compound  space group  experiment  functional  result
Ca4In2N  I4_1/amd  -  r2SCAN  quadrupole coupling size (N) 0.444 MHz; highest NQR line (N) 0.333 MHz
SnTe3O8  Ia-3  density = 6.02 g/cm³ (cubic, experimental density)  r2SCAN  shear modulus 38.3 GPa; Young's modulus 82.8 GPa; Poisson ratio 0.08; density 5.86 g/cm³; hydrostatic bulk modulus 32.9 GPa; universal anisotropy index 0.28
Rb4YNp3S8  R-3m  -  r2SCAN+rVV10 shifted to the HSE06 gap  refractive index at long wavelengths 2.34; electronic permittivity 5.49; refractive index at 589 nm 2.59; birefringence at long wavelengths 0.354; birefringence at 589 nm 0.521; onset of direct absorption at 1 per μm 1.54 eV
YPt2Cu2  I4/mmm  -  r2SCAN  colour CIELAB (L*) 77; colour CIELAB (a*) 3; colour CIELAB (b*) 2; colour CIELAB (C*) 4
NaUI4Cl2  C2  -  r2SCAN+U  nearest neighbours (U–Cl) 2.54 Å; nearest neighbours (Na–Cl) 2.90 Å; nearest neighbours (U–I) 2.93 Å
Ba2Rh5Ga4  Fmmm  -  r2SCAN  field gradient Vzz (Ba) 12.6 ×10²¹ V/m²; field gradient's asymmetry (Ba) 0.73; quadrupole coupling size (Ba) 72.1 MHz; highest NQR line (Ba) 39.1 MHz; field gradient Vzz (Ga) -8.88 ×10²¹ V/m²; field gradient's asymmetry (Ga) 0.71
CrRh2Ir  Amm2  -  r2SCAN  electrons per atom (filled shells, Cr 3d) 4.9; band centre from the Fermi level (filled shells, Cr 3d) -2.45 eV; electrons per atom (filled shells, Rh 4d) 8.2; band centre from the Fermi level (filled shells, Rh 4d) -3.29 eV; electrons per atom (filled shells, Ir 5d) 7.8; band centre from the Fermi level (filled shells, Ir 5d) -3.69 eV
Ag2S2O7  C2/m  -  r2SCAN  mean Bader basin volume (Ag) 20.0 Å³; mean Bader basin volume (S) 3.7 Å³; mean Bader basin volume (O) 15.1 Å³
CaLa2Rh4Ga3  P-4m2  -  r2SCAN  plasma frequency 3.01 eV; rms Fermi velocity 3.95 ×10⁵ m/s; resistivity times mean free path 22.7 ×10⁻¹⁶ Ω m²; lowest plasma frequency 2.78 eV; highest plasma frequency 3.41 eV; resistivity times mean free path along best axis 19.9 ×10⁻¹⁶ Ω m²
CsCOF3  P2_1/c  -  r2SCAN  nearest neighbours (C–O) 1.22 Å; nearest neighbours (C–F) 1.40 Å; nearest neighbours (Cs–O) 3.06 Å
In4Ga  P4/nbm  -  r2SCAN  resistivity times mean free path along worst axis 11.3 ×10⁻¹⁶ Ω m²
Sr2MgAl  P4/mmm  -  r2SCAN  width of hyperbolic range 0.00 eV; mean interband ε2 from 800 to 2500 nm 31
NASICON-type KZr2(PO4)3  -  -  HSE06  calculated band gap 6.29 eV
Au7Zn3Ga  C2/m  -  r2SCAN  mean Bader basin volume (Au) 20.8 Å³; mean Bader basin volume (Zn) 11.4 Å³; mean Bader basin volume (Ga) 13.1 Å³
YPt3P  I4mm  -  HSE06  calculated band gap with spin-orbit coupling 0.00 eV
Rb3Tb2YO6  C2/m  -  r2SCAN  mean electron mass 0.59 m_e
Tm2Al3Si2  C2/m  -  r2SCAN  bulk modulus 97 GPa
YPd14Sb  P4/mmm  -  r2SCAN  states at Fermi level with spin-orbit coupling 0.98 per eV per atom
La2Ag6Zn  P-3m1  -  r2SCAN  absorption of a small sphere in water (400 to 700 nm) 29 μm²/μm³; absorption of a small sphere in water (700 to 1350 nm) 4.3 μm²/μm³
Rb3NaCr2Cl9  P-3m1  -  HSE06  sizes of the largest moments within atomic spheres (Cr) 3.12 μB
Y2AgAl  P4/mmm  -  r2SCAN  states at the Fermi level per eV per atom of its element (Y 4d) 1.05; states at the Fermi level per eV per atom of its element (Ag 4d) 0.11; states at the Fermi level per eV per atom of its element (Al 3p) 0.47
Sr4Sn5Ge2  P2/m  -  r2SCAN  interband ε2 (0.5 eV) 54; interband ε2 (0.75 eV) 42; interband ε2 (1 eV) 29; interband ε2 (1.25 eV) 27; interband ε2 (1.5 eV) 19; interband ε2 (2 eV) 15
Pb3CdF8  Pm-3m  -  r2SCAN  energy of formation -2.53 eV/atom
Co2WAl  P4/mmm  -  r2SCAN  calculated band gap 0.00 eV